Computed values

compound & space group & functional & remark & result \\
\hline
Ti$_{6}$CuRhPt$_{4}$ & Cmmm, #65 & r²SCAN & - & calculated energy band gap 0.00 eV \\
IrCo3Al4 & P4/mmm & GGA-PBEsol & without LO-TO splitting & highest Γ-point phonon frequency 429 cm⁻¹ \\